[DFT-r2SCAN] lithium lutetium selenide (LiLuSe₂) (space group R3̄m): density = 6.36 g/cm³, energy above competing phases = -60 meV/atom, cohesive energy = 4.65 eV/atom
[DFT-PBE] cerium scandium boride (Ce₂ScB₄) (space group R3̄m): computed band gap = 0.00 eV
[r²SCAN+rVV10] potassium iodide (space group P6₃/mmc): energy of formation = -1.60 eV/atom; vs experiment: KI (Fm-3m): formation enthalpy = -327.65 kJ/mol (298 K)
[r²SCAN+rVV10] TaBr3 (space group P-62m): density = 6.09 g/cm³, energy above competing phases = 125 meV/atom, cohesive energy = 4.10 eV/atom
[DFT-r2SCAN] Sr-Ir-Ga compound SrIrGa (space group Imma): density = 9.79 g/cm³, cohesive energy = 4.36 eV/atom, states at Fermi level = 0.50 per eV per atom
[rev-vdW-DF2] Pb₂Bi₂O₄S (space group P2/m): volume = 21.9 Å³/atom
[DFT-r2SCAN] niobium vanadium oxide (NbVO₅) (space group P4/nmm): volume = 13.4 Å³/atom
[DFT-r2SCAN] LiMn2Rh5Sb2 (space group R3m): bulk modulus = 168 GPa
[DFT-PBE] Sc-Zr-Ni compound ScZrNi (space group P4/mbm): net moment = 0.00 μB/atom
[DD-r²SCANH with spin-orbit coupling] thorium silicate (space group I4₁/a): excess of the least direct gap over the band gap by DD-r2SCANH = 0.10 eV
[DFT-r2SCAN] cesium niobium nitride (CsNbN₂) (space group Fd3̄m): energy of formation = -1.00 eV/atom
[r²SCAN+rVV10] IrTeBr (space group R3m): volume = 25.7 Å³/atom
[r²SCAN+rVV10] potassium tin tribromide (space group R3c): energy of formation = -1.27 eV/atom
[r²SCAN+U] KVCl3 (space group P63/mmc): largest atomic moment = 2.44 μB, magnetisation = 0.00 T, lead of parallel spins over the best other order = -116 meV per magnetic atom
[DFT-r2SCAN] cobalt manganese nitride (CoMnN₂) (space group R3m): largest atomic moment = 2.06 μB, magnetisation = 0.00 T, size of the spin polarisation at Fermi level = 65 %
[DFT-r2SCAN] ZrSi2 (space group Cmcm): net moment = 0.00 μB/atom
[DFT-r2SCAN] lithium thorium silicide (LiThSi) (space group I4/mmm), treated as non-magnetic: energy of formation = -0.45 eV/atom
[r²SCAN+U] calcium vanadium technetium oxide (Ca₂VTcO₆) (space group P2₁/c): largest atomic moment = 1.46 μB, magnetisation = 0.00 T
[r²SCAN+U fit to orders] BaFe2O4 (space group Ama2): magnon bandwidth by the fit to orders = 135 meV, Curie-Weiss temperature by the fit to orders = -1331 K, magnon speed by the fit to orders = 41.6 km/s, mean-field Néel temperature by the fit to orders = 1310 K
[DFT-PBEsol] LiLa2NiO6 (space group R-3): density = 6.73 g/cm³, states at Fermi level = 0.79 per eV per atom
[DFT-r2SCAN] lithium aluminum silicide (LiAlSi) (space group P6₃mc): energy of formation = -0.22 eV/atom
[DFT-r2SCAN] rubidium lanthanum iodide (Rb₃LaI₆) (space group R3): net moment = 0.00 μB/atom
[DFT-HSE06] lutetium bismuth fluoride (LuBiF₆) (space group Pmc2₁): computed band gap = 6.48 eV
[DFT-r2SCAN] K₄CoO₂I (space group Immm): volume = 31.7 Å³/atom
[r²SCAN+rVV10] NbVOBr₅ (space group P1): largest atomic moment = 1.63 μB, magnetisation = 0.16 T, lead of parallel spins over the best other order = 3 meV per magnetic atom
[DFT-r2SCAN] Mn₃FeO₇(OH) (space group Pm): largest atomic moment = 3.79 μB, magnetisation = 0.20 T, lead of parallel spins over the best other order = -70 meV per magnetic atom
[DFT-r2SCAN] ordered Cs₀.₅Na₀.₅VO₃ (space group I4/mmm): energy of formation = -2.50 eV/atom
[HSEsol] barium hafnium telluride (BaHfTe₃) (space group Pnma): energy of formation = -1.37 eV/atom
[r²SCAN+U] cesium iron oxide (CsFeO₂) (space group Pnma): volume = 18.9 Å³/atom
[DFT-HSE06] rubidium potassium telluride (Rb₂K₄Te₃) (space group I4/mmm): computed least direct gap = 2.84 eV
[DFT-r2SCAN] Zr3Ni2AuAl3 (space group P-62m): volume = 16.8 Å³/atom
[DFT-PBE] Na₃Y₃I₄Br₈ (space group P2/m): density = 2.78 g/cm³, cohesive energy = 3.44 eV/atom